{"compound": "Ge2 Ni2 Zn1", "space_group": "P-3m1", "method": "r2SCAN", "shear modulus [GPa]": 57.4, "Young's modulus [GPa]": 151, "Poisson ratio": 0.32, "density [g/cm³]": 7.95, "hydrostatic bulk modulus [GPa]": 135, "universal anisotropy index": 0.38}
{"compound": "Mg2 Mn1 S8 Sc3", "space_group": "C2/m", "method": "r2SCAN", "shear modulus [GPa]": 27.1, "Young's modulus [GPa]": 72.4, "Poisson ratio": 0.34, "density [g/cm³]": 2.78, "hydrostatic bulk modulus [GPa]": 73.7, "universal anisotropy index": 0.96}
{"compound": "gamma-Ni2SiO4", "method": "r2SCAN+U", "shear modulus [GPa]": 110, "Young's modulus [GPa]": 283, "Poisson ratio": 0.29, "density [g/cm³]": 5.32, "hydrostatic bulk modulus [GPa]": 225, "universal anisotropy index": 0.00, "measured": "shear modulus = 106 GPa (spinel, single crystal, 298 K), density = 5.35 g/cm³ (spinel), bulk modulus = 214 GPa (γ (spinel), 298 K, isothermal); Ni2SiO4 (olivine, Pnma): Poisson's ratio = 0.29 (single crystal, 298 K, Hill average of single-crystal constants, Brillouin scattering)"}
{"compound": "Mo2 Nb3 Pd1", "space_group": "P4/mmm", "method": "r2SCAN", "shear modulus [GPa]": 59.4, "Young's modulus [GPa]": 163, "Poisson ratio": 0.37, "density [g/cm³]": 9.55, "hydrostatic bulk modulus [GPa]": 209, "universal anisotropy index": 0.86}
{"compound": "Ga2 In4 La1 Pd1", "space_group": "P4/mmm", "method": "r2SCAN", "shear modulus [GPa]": 32.4, "Young's modulus [GPa]": 84.8, "Poisson ratio": 0.31, "density [g/cm³]": 7.69, "hydrostatic bulk modulus [GPa]": 73.8, "universal anisotropy index": 0.19}
{"compound": "Ge1 La1 P1 Pd2", "space_group": "I4mm", "method": "r2SCAN", "shear modulus [GPa]": 54.0, "Young's modulus [GPa]": 141, "Poisson ratio": 0.31, "density [g/cm³]": 8.16, "hydrostatic bulk modulus [GPa]": 122, "universal anisotropy index": 0.23}
{"compound": "Ag1 Sr1 Te3 Y1", "space_group": "Cmcm", "method": "r2SCAN+rVV10", "shear modulus [GPa]": 13.7, "Young's modulus [GPa]": 36.9, "Poisson ratio": 0.35, "density [g/cm³]": 6.04, "hydrostatic bulk modulus [GPa]": 41.6, "universal anisotropy index": 12}
{"compound": "C7H8CuIN2O2", "space_group": "P-1", "method": "r2SCAN+rVV10", "shear modulus [GPa]": 7.7, "Young's modulus [GPa]": 20.1, "Poisson ratio": 0.30, "density [g/cm³]": 2.55, "hydrostatic bulk modulus [GPa]": 14.9, "universal anisotropy index": 4.6}